compound; symmetry; system; method; result; experimental value
monoclinic TiLiOF3; Pc; -; r2SCANh; heat of formation -3.50 eV atom⁻¹; -
NaPbLaTe3; Imm2; -; r2SCAN+rVV10; atomic volume 34.2 Å^3/atom; -
GaHf2SbO8; Immm; -; r2SCAN; magnetic moment per atom 0.00 μB per atom; -
trigonal PbSiTeO6; P312; temperature: 300; Boltzmann equation in PET-MAD, on a structure that the potential relaxed and DFT didn't; "coherence (tunnelling) conductivity normalised to total κL at room temperature (BTE, MLIP force constants) 3.23 %; four-phonon scattering fraction for heat-carrying phonons at room temperature (BTE, MLIP) 7.3 %; phonon mean free path at 50% cumulative lattice thermal conductivity at room temperature (BTE, machine-learning potential) 13.6 nm; a-axis lattice thermal conductivity at room temperature (BTE, machine-learned potential) 6.64 W/m·K; κL along b at room temperature (BTE, MLIP) 6.64 W/m·K; lattice contribution to the c-axis thermal conductivity at room temperature from Boltzmann transport theory with a machine learning potential (MLP) 2.67 W/m·K"; -
ScZr3Ru4; Im-3m; -; phonons alone in PBEsol, at 300 K; electron mean free path λ (300 K) 35.4 nm; -
orthorhombic Sr2SiO4; Pnma; -; r2SCAN, at 300 K with vibrations; r2SCAN volume at room temperature including vibrational effects 16.20 Å^3/atom; -
monoclinic Zr9S2 (zirconium sulfide); P21/c; -; PBEsol; "shear modulus 41 GPa; modulus of elasticity 111 GPa"; -
tetragonal B2AsP; I-42d; -; a fit to the RPA's screening (on r2SCAN's bands); screening parameter 1.39 Å⁻¹; -
tetragonal intermetallic Mn2Co; I4/mmm; -; r2SCAN; magnetic moment per atom 0.00 μB per atom; -
tetragonal Mg3Sb2 (magnesium antimonide); I-42d; temperature: 300, bands: hse06, carriers: electrons, doping: 19; strained cells' levels (r2SCAN, without spin-orbit coupling); electron deformation potential 2.3 eV; -
Hf5B2CTe2; R-3m; -; r2SCAN; magnetic moment per atom 0.00 μB per atom; -
GaAs (gallium arsenide); -; temperature: 300; r2SCAN+rVV10; "r2SCAN-BTE phonon thermal conductivity at room temperature, maximised over all directions 45.92 W/m·K; lattice contribution to the thermal conductivity at room temperature (directional average, single isotope per element, r2SCAN + BTE) 46.95 W/m·K; four-phonon scattering fraction for heat-carrying modes at room temperature from the Boltzmann transport equation with r2SCAN 10.4 %; κ-weighted median phonon MFP (r2SCAN, BTE, 300 K) 214.2 nm; phononic thermal conductivity κph parallel to the crystallographic a axis at room temperature from the BTE at the r2SCAN level 45.92 W/m·K; κ_lat,b (300 K, BTE, r2SCAN) 45.92 W/m·K"; thermal conductivity 0.46 W/(cm K) (300 K)